Calculated properties

gaseous InMe2(OiPr), name: isopropoxodimethylindium by G0W0@ωB97X-D3(BJ)//ωB97X-D3(BJ) => binding energy of occupied level 1 counted down from the HOMO, degenerate levels counted once 9.3 eV
gaseous CoS2, name: cobalt disulfide by G0W0@ωB97X-D3(BJ)//ωB97X-D3(BJ) (remark: not checked against measurements; a ground state's spin is unsure) => binding energy of occupied level 1 counted down from the HOMO, degenerate levels counted once 9.4 eV, binding energy of occupied level 2 counted down from the HOMO, degenerate levels counted once 9.8 eV, binding energy of occupied level 3 counted down from the HOMO, degenerate levels counted once 10.1 eV, binding energy of occupied level 4 counted down from the HOMO, degenerate levels counted once 10.4 eV, binding energy of occupied level 5 counted down from the HOMO, degenerate levels counted once 10.6 eV, binding energy of occupied level 6 counted down from the HOMO, degenerate levels counted once 10.7 eV
gaseous AsOCl, name: chlorooxoarsenic by G0W0@ωB97X-D3(BJ)//ωB97X-D3(BJ) => binding energy of occupied level 1 counted down from the HOMO, degenerate levels counted once 11.1 eV, binding energy of occupied level 2 counted down from the HOMO, degenerate levels counted once 11.9 eV, binding energy of occupied level 3 counted down from the HOMO, degenerate levels counted once 13.4 eV, binding energy of occupied level 4 counted down from the HOMO, degenerate levels counted once 13.6 eV, binding energy of occupied level 5 counted down from the HOMO, degenerate levels counted once 14.4 eV, binding energy of occupied level 6 counted down from the HOMO, degenerate levels counted once 19.0 eV
gaseous CuCl(PMe3), name: chloro(trimethylphosphine)copper by G0W0@ωB97X-D3(BJ)//ωB97X-D3(BJ) (remark: not checked against measurements) => binding energy of occupied level 1 counted down from the HOMO, degenerate levels counted once 8.8 eV, binding energy of occupied level 2 counted down from the HOMO, degenerate levels counted once 9.0 eV, binding energy of occupied level 3 counted down from the HOMO, degenerate levels counted once 9.7 eV, binding energy of occupied level 4 counted down from the HOMO, degenerate levels counted once 10.3 eV, binding energy of occupied level 5 counted down from the HOMO, degenerate levels counted once 10.3 eV, binding energy of occupied level 6 counted down from the HOMO, degenerate levels counted once 12.1 eV